Simulation summary

cleavage of SiH2Cl2* into SiH2Cl* and Cl* on NiSi(111) with Ni/Si termination and 6.9 preadsorbed Cl per nm², 1.16 nm² cell
functional: RPBE//rev-vdW-DF2
transition-state energy relative to the gas-phase reactant: 2.39 eV

adsorbate-free W(110), Si atom (bonded to 3 Cl and Si; one of 2 alike) of intact adsorbed Si2Cl6, coverage 0.88 per nm²
functional: r2SCAN ΔSCF on r2SCAN+rVV10 geometries
remark: not checked against measurements; at best metastable, as a reacted form is lower
EB(Si 2p3/2) + Φ(adsorbate-free surface) − EB(Si 2p3/2, Si bonded to 3 Cl and Si in Si2Cl6 gas): -1.63 eV
Si 2p3/2 BE shift due to initial-state effects (reference: Si attached to 3 Cl and one other Si in an isolated Si2Cl6 molecule, after addition of the work function of the surface without adsorbate): 1.27 eV
screening contribution to the Si 2p3/2 binding energy shift with respect to Si bound to 3 Cl and Si in gaseous Si2Cl6 (adsorbate-free surface work function added): -2.90 eV

cubic SrTiO3, Ag_i, with the pure elements as reservoirs
functional: rev-vdW-DF2 with HSE06 band edges
remark: a lower state may be missing; not checked against measurements
defect formation enthalpy with the Fermi energy at midgap: 4.74 eV
ground-state defect charge for EF − EV = Eg/2: 1 e

(0001) surface of β-Si3N4 with NH2 and NH coverages of 6.0 and 6.0 nm⁻², C atom (in a molecule with no bond to the surface; bonded to N and 2 C; C-N 1.35 Å, C-C 1.39 to 1.41 Å) of intact adsorbed benzotriazole, coverage 0.67 per nm²
functional: r2SCAN on r2SCAN+rVV10 geometries
ground-state Bader charge of C: 0.39 e
Bader charge on C in the core-hole state, including the charge of the hole: -0.80 e
change in adsorbate Bader electron population from the ground state to the core-hole state (overestimates electron transfer): 0.08

pristine Ta(110) surface, reaction NMe2* + H* → HNMe2 (ligand's removal by adsorbed hydrogen; following HNMe2 → NMe2* + H*), 1.23 nm² cell
functional: r2SCAN+rVV10
ZPE correction to Ea: -0.03 eV
ZPE correction to the reaction energy, with separated products as the final state: 0.14 eV

surface step SiI3OC(CH3)(CHC(CH3)(O))* → acac* + SiI3* on the Co/Si-terminated CoSi2(110) surface, acac: acetylacetonate
functional: harmonic transition-state theory on optB88-vdW//rev-vdW-DF2
remark: the same calculation in rev-vdW-DF2 missed its lab check on barriers; a lower path, on which other bonds change too, may exist
log10 of the reverse rate coefficient in s⁻¹ per surface site at 300 °C, for unit coverages of the reacting species: -1.3
log₁₀ of the surface reaction probability per collision from the gas phase at 300 °C: 0.0

intermediate of the gas-phase ligand exchange Ti(N(CH3)2)2Cl2 + BH3 → TiH(N(CH3)2)Cl2 + BH2N(CH3)2, singlet, with both the old and the new bonds
functional: ωB97X-D3(BJ)
Ti–N distance (bond broken in the reaction): 2.12 angstrom
MBO of the Ti–N bond that breaks in the reaction: 0.48
B–H distance (bond broken in the reaction): 1.26 angstrom
MBO of the B–H bond that breaks in the reaction: 0.71
Ti–H separation for the bond created by the reaction: 2.02 angstrom
MBO of the Ti–H bond that forms in the reaction: 0.21

Y- and Ta-codoped o-HfO2 (Pca2₁), Y at 6.25% and Ta at 6.25% of the cation sublattice, (001) film at -2% biaxial strain, one quasi-random Hf28Y2Ta2O64 cell, uniform polarization reversal through the tetragonal structure
functional: HSE06 on r2SCAN+rVV10 geometries
remark: not checked against measurements
polarization switching barrier: 68.0 meV per formula unit